PdPt<sub>2</sub>PTe (P2<sub>1</sub>/m) was studied in GGA-PBEsol, where its volume equals 17.8 Å³/atom.

ferberite (iron tungstate) (P2/c) (+0.75% biaxial strain in the (001) plane) was studied in r²SCAN, where its longest distance from O to its first shell of neighbours equals 2.128 Å and its strain normal to the (001) plane equals -0.553 %.